DFT results

crystal  space group  theory  result
CuRhSr2Zn6  Fm-3m, #225  r2SCAN  L* 72; colour parameter a* 3; CIELAB b* (+ yellow, − blue) -8; C* value in CIELAB color space 9
O3PuV  P21/c, #14  r2SCAN+U  average Bader charge of Pu 2.11 e; average Bader charge of V 1.92 e; average Bader charge of O -1.34 e